DFT results

r²SCAN+rVV10 run on clean TiN(100) surface, bis(ethylcyclopentadienyl)ruthenium adsorbed on a full inhibitor layer of methanesulfonic acid (bound by MeSO3H → CH3SO3* + ½ H2; 5.6 per nm²), 1.78 nm² cell (remark: not checked against measurements) finished: molecular ΔE_ads (negative for binding) = -0.67 eV